kyawthuite (bismuth antimonate) [C2/c] by HSE06+D3 (remark: the highest polar mode's) -> zone-centre transverse optical phonon frequency 734 cm^-1
rock-salt NaF [Fm-3m] by HSE06 -> zone-centre transverse optical phonon frequency 238 cm^-1; vs lab value: zone-centre TO phonon = 244 cm⁻¹ (cubic)
rubidium iron molybdate [P-3m1] by revPBE+D3 (remark: D3 may have made this false; the highest polar mode's) -> zone-centre transverse optical phonon frequency 927 cm^-1
rubidium chlorate [R3m] by r2SCAN+D3 (remark: the highest polar mode's) -> zone-centre transverse optical phonon frequency 946 cm^-1